Computed values

Compound	Case	Method	Remark	Vertical level above valence band of orthorhombic HfO2 (charge +1 to +2) [eV]	Relaxation energy after the vertical transition (charge +1 to +2) [eV]	Mass-weighted displacement ΔQ between the charge states (+2/+1) [amu^½ Å]
O vacancy near the o-HfO₂(100)/a-Al₂O₃ interface	0.1 Å into the orthorhombic HfO2 from interface 2, at a site bonded to 1 Al + 2 Hf	hybrid DFT (HSE06)	one site in one model; a metastable level; this method missed its lab check; includes rebonding	2.61	2.02	5.4